We ran v2-sregTM on the (110) surface of Ta2WMo [P4mm] (4.5 Å film) and found that its DOS near E_F (about ±0.2 eV) is 1.302 states/eV per atom.

We ran HSE06 on ordered Hf₀.₅Zr₀.₅NbSn(100) surface [I4mm] (8.0 Å thick) and found that its DOS near E_F (about ±0.2 eV) is 0.882 states/eV per atom.

When MnRh₃Pt [P2₁/m] is calculated with r2SCAN (remark: not the ground state), the DOS near E_F (about ±0.2 eV) is 1.062 states/eV per atom, the spin polarization P close to the Fermi level is 17.29 %, the G_Hill is 111.0 GPa, the Young's modulus (Voigt–Reuss–Hill average) is 285.4 GPa, the maximum local spin moment is 3.904 Bohr magnetons and the Poisson's ratio (Voigt–Reuss–Hill average) is 0.285.

We ran WC on a (10-10)-cut slab of MoPd₅ (t_film ≈ 8 Å, surface ∥ parent {11-20}_hex) and found that its DOS near E_F (about ±0.2 eV) is 1.010 states/eV per atom.

We ran SG4 on Sr₂PdAl(11-20) surface [R3m] (8.7 Å thick) (remark: doubtful) and found that its DOS near E_F (about ±0.2 eV) is 0.946 states/eV per atom.

We ran HSE06 on La₄Sc(110) surface [I4/mmm] (7.7 Å thick) and found that its DOS near E_F (about ±0.2 eV) is 1.423 states/eV per atom.

When the (010) surface of CoNi [Pnma] (7.9 Å film) is calculated with r2SCAN+rVV10, the DOS near E_F (about ±0.2 eV) is 0.782 states/eV per atom, the spin polarization P close to the Fermi level is -62.43 % and the maximum local spin moment is 2.050 Bohr magnetons.

We ran r2SCAN on LaZn₂As₂ [P-3m1] and found that its DOS near E_F (about ±0.2 eV) is 0.363 states/eV per atom.